DFT results

Q: What does r2SCAN+U give for the (110) facet of CuTaO3 in C2/m?
A: The surface energy is 0.8 J/m².

Q: What does revTPSS give for Mn3Al4 in Immm?
A: The energy of formation is -0.2 eV per atom.

Task: estimate the perturbation theory (r2SCAN) result for CaCd2Se3 in Imm2.
Answer: electronic permittivity, as AMSET was given it 5.2

Task: estimate the r2SCAN result for TmMn2 in P63/mmc.
Answer: shear modulus 46 GPa and Young's modulus 109 GPa